According to DFT (PBE), orthorhombic Al1 Cl2 Cr1 O2 [Pmm2, #25] has a magnetic moment of 0.50 Bohr magnetons per atom.